DFT results

1. Rh3Sb2Te6 (R-3): r²SCAN magnetization M 0.0 μ_B/atom
2. TiSiSe (Pnma): r²SCAN+rVV10 magnetization M 0.0 μ_B/atom